Computed values

Within MACE-MPA-0 (machine-learned potential), the indium manganese iron oxide In2MnFeO6 in P-6m2 (remark: not the ground state) is found to have a bulk modulus B of 149 GPa.